{"compound": "Pt/Co/Ru(0001) under +1.5% strain at 25 °C and 1 Pa", "method": "RPBE", "lowest exchange energy with the second layer [eV]": 0.45, "barrier of O + H [eV]": 0.57, "barrier of OH + H [eV]": 0.20}
{"compound": "BaLi₂O₂", "space_group": "C2/m", "method": "r2SCAN meta-GGA", "volume [Å³/atom]": 14.7}
{"compound": "LaAgO2", "space_group": "R-3m", "system": "(01-12) surface", "method": "r2SCAN meta-GGA", "ionization energy [eV]": 4.80}
{"compound": "CrInO₄Cl", "space_group": "P4/n", "method": "r2SCAN+rVV10", "energy of formation [eV/atom]": -1.72}
{"compound": "silver aluminate", "space_group": "Pna2₁", "method": "r2SCAN+rVV10", "calculated band gap [eV]": 1.24, "expt.": "band gap = 2.95 eV (orthorhombic β)"}
{"compound": "RhSbF8", "space_group": "C2/m", "method": "r2SCAN+rVV10", "energy of formation [eV/atom]": -2.04}
{"compound": "three-coordinated O vacancy next to the Sn dopant in HfO₂ (Δμ(O) = −3 eV)", "method": "HSE06 hybrid DFT", "depth of the first electron [eV]": 2.30, "relaxation energy of the first electron [eV]": 1.68, "correlation energy U [eV]": -0.621, "binding energy [eV]": 0.417}
{"compound": "SnScSr", "space_group": "I4/mmm", "method": "r2SCAN meta-GGA", "volume [Å³/atom]": 31.3}
{"compound": "MoY₆O₁₂", "space_group": "R3̄", "method": "r2SCAN meta-GGA", "depth of the self-trapped hole's level [eV]": 1.95, "hole self-trapping energy [eV]": 0.72}
{"compound": "rocksalt vanadium monohydride", "method": "r2SCAN meta-GGA", "density [g/cm³]": 5.72, "energy above competing phases [meV/atom]": 51, "cohesive energy [eV/atom]": 3.70, "states at Fermi level [per eV per atom]": 0.78, "expt.": "VH (phase not stated): density = 5.4 g/cm³"}
{"compound": "slab of platinum on iridium on ruthenium (0001) subjected to −2 percent strain at 150 °C", "method": "Our DFT code (PBE)", "d-band centre [eV]": -2.72, "lowest exchange energy with the second layer [eV]": 0.54, "CO adsorption energy [eV]": -1.16, "M-CO stretch of atop CO [cm⁻¹]": 516}
{"compound": "BiCuTeSe", "space_group": "P63mc", "method": "HSE06 hybrid DFT", "calculated least direct gap [eV]": 0.64}
{"compound": "Si supercell with 1 Si removed and 2 B, 1 F and 1 H inserted (q = −1, structure 863389)", "method": "Our DFT code (PBEsol)", "energy from the start [eV]": -1.15}
{"compound": "K3TlI4", "space_group": "Pm-3m", "method": "HSE06 hybrid DFT", "calculated least direct gap [eV]": 3.30}
{"compound": "Mg in the face-centred cubic structure", "method": "VASP (PBEsol)", "share of {100} facets [%]": 19.9, "mean work function [eV]": 3.82, "spread of the work function [meV]": 78, "mean surface stress [N/m]": 0.922}
{"compound": "AlBe₄Ni", "space_group": "P6₃mc", "method": "r2SCAN meta-GGA", "density [g/cm³]": 3.73, "energy above competing phases [meV/atom]": 25, "cohesive energy [eV/atom]": 4.19, "states at Fermi level [per eV per atom]": 0.25}
{"compound": "Os₂YB₂", "space_group": "Fddd", "method": "r2SCAN meta-GGA", "energy of formation [eV/atom]": -0.54}
{"compound": "RhMg₂Nd", "space_group": "Cmcm", "method": "r2SCAN meta-GGA", "density [g/cm³]": 5.50, "energy above competing phases [meV/atom]": 11, "states at Fermi level [per eV per atom]": 0.60}
{"compound": "Rh₂KAs₂", "space_group": "I4/mmm", "method": "GGA-PBE", "net moment [μB/atom]": 0.00}
{"compound": "Cu₄Tb₃Si₄", "space_group": "Immm", "method": "r2SCAN meta-GGA", "remark": "4f moments left out", "net moment [μB/atom]": 0.00}
{"compound": "SnHBr(CH₃)₂ model", "method": "r2SCAN-D4", "lattice energy [kJ/mol]": 70.6, "molar volume [cm³/mol]": 82.1}
{"compound": "CN|Ge4|Br at −1.5% strain with 20×10¹² electrons per cm²", "method": "VASP (PBE, rigid bands)", "Stark shift of the gap [meV]": -23}
{"compound": "MoS2: monolayer MoS2 with 1 H added and 3 Mo removed, structure d930fa", "method": "Our DFT code (PBEsol)", "energy from the start [eV]": -1.78}
{"compound": "Ge, doped with 10^19.8 cm⁻³ Ga, grown at 900 °C", "method": "HSE (25% exact exchange in Si, 33% in Ge) defect energies with mass action", "remark": "in holes, at the solubility limit", "log10 of the doping limit per cm³": 20.72}